Computed values

Crystal, Space group, Method, Result
Ti7As2S2, "Imm2, no. 44", r²SCAN, E_form -1.07 eV per atom
yttrium cobalt nickel germanide Y2CoNiGe4, "Amm2, no. 38", r²SCAN, bulk modulus B 113 GPa